{"compound": "dissociative electron attachment to gas-phase PH2Br yielding H⁻ and PHBr", "method": "r2SCAN-D4//ωB97X-D3(BJ)", "remark": "not checked against measurements", "thermochemical threshold energy at 0 K [eV]": 2.43}
{"compound": "dissociative electron attachment to gas-phase H3PO3 yielding H⁻ and PO(OH)2", "system": "parent molecule: phosphonic acid", "method": "B2GP-PLYP-D3(BJ)//ωB97X-D3(BJ)", "remark": "not checked against measurements", "thermochemical threshold energy at 0 K [eV]": 3.35}
{"compound": "gas-phase dissociative electron attachment e⁻ + Ti(MeCp)Br3 → TiBr3 + MeCp⁻", "method": "B2GP-PLYP-D3(BJ)//ωB97X-D3(BJ)", "remark": "not checked against measurements", "thermochemical threshold energy at 0 K [eV]": 2.05}
{"compound": "gas-phase dissociative ionization e⁻ + AlMe(NEt2) → AlMe + NEt2⁺ (rearranged) + 2 e⁻", "method": "CCSD(T)//ωB97X-D3(BJ)", "remark": "not checked against measurements", "thermochemical threshold energy at 0 K [eV]": 7.47}
{"compound": "gas-phase dissociative electron attachment e⁻ + tBuCHO → tBu⁻ + HCO", "system": "parent molecule: 2,2-dimethylpropanal", "method": "r2SCAN-D4//ωB97X-D3(BJ)", "remark": "not checked against measurements", "thermochemical threshold energy at 0 K [eV]": 3.30}
{"compound": "gas-phase reaction e + IrO(OH)2 → Ir(OH)2 + O⁺ + 2e", "method": "PBE0-D3(BJ)//ωB97X-D3(BJ)", "remark": "not checked against measurements; includes a large, rough spin-orbit shift; a ground state's spin is unsure", "thermochemical threshold energy at 0 K [eV]": 18.64}
{"compound": "the gas-phase dissociative electron attachment e⁻ + Ni(O2CH) → Ni + O2CH⁻", "method": "ωB97M-V//ωB97X-D3(BJ)", "remark": "not checked against measurements", "thermochemical threshold energy at 0 K [eV]": 0.72}
{"compound": "ionizing electron–Co(CO)2(NO)(OH2) collision in the gas phase that yields the Co(CO)2(NO) cation, a neutral H2O fragment and 2 free electrons", "method": "B2GP-PLYP-D3(BJ)//ωB97X-D3(BJ)", "remark": "not checked against measurements", "thermochemical threshold energy at 0 K [eV]": 7.86}
{"compound": "gas-phase dissociative ionization e⁻ + 1,3,5-C6H3F3 → C6H3F2 (SMILES Fc1c[c]cc(F)c1) + F⁺ + 2 e⁻", "system": "parent molecule: 1,3,5-trifluorobenzene", "method": "r2SCAN-D4//ωB97X-D3(BJ)", "thermochemical threshold energy at 0 K [eV]": 22.80}
{"compound": "gas-phase ion-pair formation e⁻ + SnMe3(NEt2) → SnMe3⁻ + NEt2⁺ (rearranged) + e⁻", "method": "r2SCAN-D4//ωB97X-D3(BJ)", "remark": "not checked against measurements", "thermochemical threshold energy at 0 K [eV]": 6.13}
{"compound": "gas-phase dissociative ionization e⁻ + SnH2(tBu) → SnH2 + tBu⁺ + 2 e⁻", "method": "r2SCAN-D4//ωB97X-D3(BJ)", "remark": "not checked against measurements", "thermochemical threshold energy at 0 K [eV]": 8.03}
{"compound": "gas-phase dissociative electron attachment e⁻ + WF6(NHMe2) → WF5(NHMe2)⁻ + F", "method": "ωB97M-V//ωB97X-D3(BJ)", "remark": "not checked against measurements", "thermochemical threshold energy at 0 K [eV]": 2.08}
{"compound": "gas-phase dipolar dissociation e⁻ + FeBr(CO)4 → FeBr(CO)3⁻ + CO⁺ + e⁻", "method": "r2SCAN-D4//ωB97X-D3(BJ)", "remark": "not checked against measurements; the double hybrid and the other functionals disagree", "thermochemical threshold energy at 0 K [eV]": 12.17}
{"compound": "the gas-phase ion-pair formation e⁻ + Zr(MeCp)2Me(OMe) → Zr(MeCp)2Me⁺ + OCH3⁻ + e⁻", "method": "B2GP-PLYP-D3(BJ)//ωB97X-D3(BJ)", "remark": "not checked against measurements", "thermochemical threshold energy at 0 K [eV]": 8.48}
{"compound": "S⁻ formation from gas-phase TiS by electron attachment with loss of atomic Ti", "method": "CCSD(T)//ωB97X-D3(BJ)", "remark": "not checked against measurements; some of this molecule's thresholds have a large triples correction; a ground state's spin is unsure", "thermochemical threshold energy at 0 K [eV]": 2.54}
{"compound": "gas-phase dissociative ionization e⁻ + AlHEt → AlH + C2H5⁺ + 2 e⁻", "method": "ωB97M-V//ωB97X-D3(BJ)", "remark": "not checked against measurements", "thermochemical threshold energy at 0 K [eV]": 9.58}
{"compound": "gas-phase reaction e + SO2Br2 → SO2Br + Br⁺ + 2e", "method": "ωB97M-V//ωB97X-D3(BJ)", "remark": "not checked against measurements", "thermochemical threshold energy at 0 K [eV]": 13.46}
{"compound": "gas-phase reaction e + RuOI → RuI + O⁺ + 2e", "method": "B2GP-PLYP-D3(BJ)//ωB97X-D3(BJ)", "remark": "not checked against measurements; a ground state's spin is unsure", "thermochemical threshold energy at 0 K [eV]": 18.56}
{"compound": "gas-phase ion-pair formation e⁻ + SiH3(vinyl) → SiH2(vinyl)⁺ + H⁻ + e⁻", "method": "B2GP-PLYP-D3(BJ)//ωB97X-D3(BJ)", "remark": "not checked against measurements", "thermochemical threshold energy at 0 K [eV]": 10.30}
{"compound": "gas-phase ion-pair formation e⁻ + MgH(OiPr) → MgH⁻ + OiPr⁺ (rearranged) + e⁻", "method": "B2GP-PLYP-D3(BJ)//ωB97X-D3(BJ)", "remark": "not checked against measurements", "thermochemical threshold energy at 0 K [eV]": 9.14}
{"compound": "the gas-phase dissociative ionization e⁻ + SiF2(OSiMe3) → SiF(OSiMe3) + F⁺ + 2 e⁻", "method": "B2GP-PLYP-D3(BJ)//ωB97X-D3(BJ)", "remark": "not checked against measurements", "thermochemical threshold energy at 0 K [eV]": 21.96}
{"compound": "gas-phase reaction e + TaHF → TaF + H⁺ + 2e", "method": "ωB97M-V//ωB97X-D3(BJ)", "remark": "not checked against measurements; a ground state's spin is unsure", "thermochemical threshold energy at 0 K [eV]": 16.13}
{"compound": "gas-phase dissociative ionization e⁻ + MoCpH(CO)3 → MoCpH(CO)2⁺ + CO + 2 e⁻", "method": "B2GP-PLYP-D3(BJ)//ωB97X-D3(BJ)", "remark": "not checked against measurements", "thermochemical threshold energy at 0 K [eV]": 9.62}
{"compound": "the gas-phase ion-pair formation e⁻ + GaMe2(CH2SiMe3) → GaMe2⁺ + CH2SiMe3⁻ + e⁻", "method": "ωB97M-V//ωB97X-D3(BJ)", "remark": "not checked against measurements", "thermochemical threshold energy at 0 K [eV]": 8.32}